{"formula": "SiO2/Si3N4 (model 2)", "case": "Si atom (bonded to 4 O at 1.61 to 1.65 Å; 5.0 Å into the amorphous SiO2 from the interface) in a stack", "xc": "PBEsol ΔSCF on HSE06 geometries", "remark": "atoms' shifts narrowly missed their lab check; one small model of the interface; the frozen core made Si's shifts 12% too large in test molecules; includes this model's interface dipole", "silicon 2p binding energy minus its average over the interior of the amorphous Si3N4 layer [eV]": 1.79, "Si 2p XPS shift (initial-state part, referenced to the average peak position inside the amorphous Si3N4 film) [eV]": 0.83, "Si 2p final-state shift vs. the mean BE inside the a-Si3N4 layer [eV]": 0.96}
{"formula": "methylated amorphous SiO2 as a model for SiOCH, with 2.8 Si–CH3 nm⁻² and 1.4 OH nm⁻²", "case": "dicarbonyl(cyclopentadienyl)cobalt adsorbed, 1.45 nm² cell", "xc": "r2SCAN+rVV10", "remark": "not checked against measurements; one patch of a glass that a learned potential made; the slab may have a lower form", "molecular adsorption energy, E(surface + molecule) − E(surface) − E(molecule) [eV]": -0.75}